crystal & system & functional & remark & result \\
\hline
the aqueous cleavage of the Ge-S bond of Ge(OH)3-SGeH3 (a cluster model of sulfur-passivated germanium) by HF2⁻ & 3 further explicit waters, etchant at 1 mol/L, associative path & LC-ωPBE-D3(BJ)/SMD//B3LYP-D4 & this method missed its lab check; the change with temperature is unreliable & log10 of the Eyring rate per bond in s⁻¹ (80 °C, 1 mol/L of etchant) 0.8 \\
Si–N bond cleavage in Si(OSiH$_{3}$)$_{3}$-NHSiH$_{3}$ (silicon oxynitride cluster model) via acid hydrolysis with H$_{3}$O⁺ in water & associative attack at 1 molar etchant, with 3 more water molecules included explicitly & r²SCAN-D4/SMD//B3LYP-D4 & this method missed its lab check; the change with temperature is unreliable; ωB97M-V's Si-N barriers are far below those from measured etch rates & log10 of the Eyring rate per bond in s⁻¹ (80 °C, 1 mol/L of etchant) 2.6; log10 of the Eyring rate per bond in s⁻¹ (160 °C, 1 mol/L of etchant) 2.7 \\
Si(NH$_{2}$)$_{3}$–N(CH$_{3}$)SiH$_{3}$ + H2O (aqueous Si–N cleavage assisted by H$_{3}$PO$_{4}$, SiCN cluster model) & associative attack at 1 molar etchant, with 3 more water molecules included explicitly & PBE0-D3(BJ)/SMD//B3LYP-D4 & this method missed its lab check; the change with temperature is unreliable; probably overstates the barrier, as another protonated group would leave first; rough, as its top isn't a saddle; B3LYP-D4 and ωB97M-V disagree, so the saddle may be misplaced; ωB97M-V's Si-N barriers are far below those from measured etch rates & log10 of the Eyring rate per bond in s⁻¹ (80 °C, 1 mol/L of etchant) 2.1; log10 of the Eyring rate per bond in s⁻¹ (160 °C, 1 mol/L of etchant) 4.1 \\
acid attack by H$_{3}$O⁺ on the phosphosilicate glass (PSG) model cluster PO(OH)$_{2}$-OSi(OH)$_{3}$ in water with hydrolysis of the P–O bond & associative attack at 1 molar etchant, with 3 more water molecules included explicitly & LC-ωPBE-D3(BJ)/SMD//B3LYP-D4 & this method missed its lab check; the change with temperature is unreliable; probably too high, as the hydronium must stay beside the bond & log10 of the Eyring rate per bond in s⁻¹ (80 °C, 1 mol/L of etchant) -7.4; log10 of the Eyring rate per bond in s⁻¹ (160 °C, 1 mol/L of etchant) -5.8 \\
the aqueous cleavage of the Si-N bond of Si(NHSiH3)3-NH2 (a cluster model of silicon nitride) by HO2⁻ (keeping its O-O bond) & 3 further explicit waters, etchant at 1 mol/L, associative path & r²SCAN-D4/SMD//B3LYP-D4 & this method missed its lab check; the change with temperature is unreliable; ωB97M-V's Si-N barriers are far below those from measured etch rates & log10 of the Eyring rate per bond in s⁻¹ (80 °C, 1 mol/L of etchant) 4.5 \\
Ga–As bond scission in Ga(OH)$_{2}$(H$_{2}$O)-AsH$_{2}$, a molecular model of GaAs, via acidic hydrolysis with H$_{3}$O⁺ in water & 1 further explicit water, etchant at 1 mol/L, hydrolysis & LC-ωPBE-D3(BJ)/SMD//B3LYP-D4 & this method missed its lab check; the change with temperature is unreliable; the metal has fewer neighbors than in many solids, so may react far more easily than its film; the metal may hold too few waters; with so few waters the separated reactants lie too high, so the etchant seems too reactive; ωB97M-V's barriers on metals are below measured ones & log10 of the Eyring rate per bond in s⁻¹ (80 °C, 1 mol/L of etchant) 4.9; log10 of the Eyring rate per bond in s⁻¹ (160 °C, 1 mol/L of etchant) 6.0 \\
Si–Br bond-breaking reaction in water between HF and the SiH$_{2}$(SiH$_{3}$)–Br cluster model of halogen-etched Si & associative attack at 1 molar etchant, with 3 more water molecules included explicitly & r²SCAN-D4/SMD//B3LYP-D4 & this method missed its lab check; the change with temperature is unreliable; rough, as its top isn't a saddle & log10 of the Eyring rate per bond in s⁻¹ (80 °C, 1 mol/L of etchant) 6.8 \\
Ta–N hydrolysis step in wet etching of surface-oxidized tantalum nitride by pure water (TaO(OH)$_{2}$-NHTaO(OH)$_{2}$ cluster) & hydrolysis pathway, in pure water, 3 extra water molecules treated explicitly & LC-ωPBE-D3(BJ)/SMD//B3LYP-D4 & this method missed its lab check; the change with temperature is unreliable; the metal has fewer neighbors than in many solids, so may react far more easily than its film; the metal may hold too few waters; ωB97M-V's barriers on metals are below measured ones; forms with a further bridge, which can be much lower, were left out & log10 of the Eyring rate per bond in s⁻¹ (80 °C, in pure water) 5.9; log10 of the Eyring rate per bond in s⁻¹ (160 °C, in pure water) 7.3 \\
aqueous cleavage of the Si-O bond of Si(OSi(OH)3)2F-OSi(OH)3 (a cluster model of SiO2) by HF with H3O⁺ & with 3 extra water molecules treated explicitly, 1 mol L⁻¹ preassembled etchant, via an associative pathway & r²SCAN-D4/SMD//B3LYP-D4 & this method missed its lab check; the change with temperature is unreliable & log10 of the Eyring rate per bond in s⁻¹ (80 °C, 1 mol/L of preassociated etchant) 1.6 \\
aqueous cleavage of the Si-F bond of Si(OSiH3)3-F (a cluster model of fluorinated SiO2) by H3PO4 & associative attack at 1 molar etchant, with 3 more water molecules included explicitly & LC-ωPBE-D3(BJ)/SMD//B3LYP-D4 & this method missed its lab check; the change with temperature is unreliable & log10 of the Eyring rate per bond in s⁻¹ (80 °C, 1 mol/L of etchant) 0.4; log10 of the Eyring rate per bond in s⁻¹ (160 °C, 1 mol/L of etchant) 0.4 \\
the aqueous cleavage of the Si-Si bond of SiF-Si at a corner of a ten-atom cage cut from silicon and capped with H, as on a (111) face (a cluster model of silicon) by F⁻ & 3 further explicit waters, etchant at 1 mol/L, associative path & ωB97M-V/C-PCM//B3LYP-D4 & this method missed its lab check; the change with temperature is unreliable; rough, as its top isn't a saddle; B3LYP-D4 and ωB97M-V disagree, so the saddle may be misplaced & log10 of the Eyring rate per bond in s⁻¹ (80 °C, 1 mol/L of etchant) 1.5 \\
aqueous cleavage of the Si-C bond of Si(OH)3-CH2NH2 (a cluster model of a low-k film, as made or after a plasma) by HF2⁻ & associative attack at 1 molar etchant, with 3 more water molecules included explicitly & PBE0-D3(BJ)/SMD//B3LYP-D4 & this method missed its lab check; the change with temperature is unreliable; B3LYP-D4 and ωB97M-V disagree, so the saddle may be misplaced & log10 of the Eyring rate per bond in s⁻¹ (80 °C, 1 mol/L of etchant) -4.0 \\
Nb-N scission by HF at an oxidized Nb nitride surface (aqueous, cluster model NbO(OH)₂-NHNbO(OH)₂) & explicit solvation by 3 further H2O, 1 mol dm⁻³ etchant, mechanism in which the metal first coordinates the new ligand & LC-ωPBE-D3(BJ)/SMD//B3LYP-D4 & this method missed its lab check; the change with temperature is unreliable; the metal has fewer neighbors than in many solids, so may react far more easily than its film; the metal may hold too few waters; ωB97M-V's barriers on metals are below measured ones; forms with a further bridge, which can be much lower, were left out & log10 of the Eyring rate per bond in s⁻¹ (80 °C, 1 mol/L of etchant) 6.4 \\
the aqueous cleavage of the Ge-Ge bond of Ge(GeH3)(OH)2-GeH3 (a cluster model of germanium) by F⁻ & 3 further explicit waters, etchant at 1 mol/L, direct path with no adduct & LC-ωPBE-D3(BJ)/SMD//B3LYP-D4 & this method missed its lab check; the change with temperature is unreliable; ωB97M-V's barriers for Ge and SiGe are far above those from measured etch rates & log10 of the Eyring rate per bond in s⁻¹ (80 °C, 1 mol/L of etchant) -8.2 \\
HCl-mediated In–As bond scission in the InAs model cluster InCl$_{2}$(H$_{2}$O)-AsH$_{2}$ in water & explicit solvation by 3 extra waters, 1 molar etchant in preassociated form, bond from metal to entering group formed first & ωB97M-V/C-PCM//B3LYP-D4 & this method missed its lab check; the change with temperature is unreliable; the metal has fewer neighbors than in many solids, so may react far more easily than its film; the metal may hold too few waters; ωB97M-V's barriers on metals are below measured ones & log10 of the Eyring rate per bond in s⁻¹ (80 °C, 1 mol/L of preassociated etchant) 4.5 \\
the aqueous cleavage of the Si-O bond of Si(OSiH3)(OH)2-OSiH3 (a cluster model of SiO2) by water (helped by H2SO4) & 3 further explicit waters, etchant at 1 mol/L, its parts already together, associative path & PBE0-D3(BJ)/SMD//B3LYP-D4 & this method missed its lab check; the change with temperature is unreliable & log10 of the Eyring rate per bond in s⁻¹ (80 °C, 1 mol/L of preassociated etchant) 0.3; log10 of the Eyring rate per bond in s⁻¹ (160 °C, 1 mol/L of preassociated etchant) 0.8 \\